First-principles data

Within N12, Ga<sub>2</sub>V<sub>3</sub>C [P4<sub>1</sub>32] is found to have a calculated energy gap between occupied and unoccupied states of 0.000 eV. Within PBEsol, a neutral Rh vacancy in RhNiCu2 [R-3m] (36-atom cell) is found to have an average outward movement of the atoms coordinating the defect site of -0.032 angstrom and a maximum atomic displacement in the host lattice of 0.042 angstrom.